Computed values

We ran DFT-LDA on orthorhombic ZrW3Si4 (Pmm2) (on the lattice of ZrTi3Si4) and found that its mean density of states in a window of roughly ±0.2 eV centred on EF is 0.703 states/eV per atom.